Simulation summary

According to DFT-HSE06, BaLaSi2 (Cmcm, no. 63) has a formation energy of -0.66 eV atom⁻¹.
At the DFT-HSE06 level, ordered CuScS0.5Te1.5 (C2, no. 5) (under biaxial strain of +1.5% in the (100) plane) shows a calculated VBM–CBM gap of 0.50 eV.
At the SCAN+rVV10 level, Na6OS2 (P-3m1) shows a formation energy of -1.29 eV atom⁻¹.
At the MACE-MPA-0 (machine-learned potential) level, RuNiCu (P3m1) shows a formation energy of 0.16 eV atom⁻¹.